Simulation summary

crystal, space group, functional, remark, formation energy [eV per atom]
tetragonal AgAlGaLiS4, I-4, GGA-PBEsol, -, -0.9
rhombohedral AgInS2 (silver indium disulfide), R-3m, r2SCAN meta-GGA, -, -0.5
tetragonal MgPd2SrZn, I-4m2, HSE06 hybrid DFT, doubtful: it includes the strain energy of another functional's geometry, -0.7
monoclinic NSbTe, P21/c, HSE06+D3(BJ), -, 0.1
triclinic BeMg3N6P2, P1, GGA-PBEsol, -, -1.1
triclinic BrCdF5KSb, P1, SG4, doubtful: it includes the strain energy of another functional's geometry, -2.1
orthorhombic Br2Cs2F2Pt, Pmm2, GGA-PBEsol, -, -1.7
BeCd2ZnTe4, R3m, LAK, doubtful: it includes the strain energy of another functional's geometry, -0.5
tetragonal Al8CoSc2, P4/mmm, GGA-PBEsol, -, -0.5
rhombohedral InPd5, R32, r²SCAN+SOC, -, -0.3
tetragonal LuRu2Si2Y, P4mm, PET-OMat-S (machine-learned potential), -, -0.8
trigonal Al2Ga3Lu, P-3m1, GGA-PBEsol, -, -0.3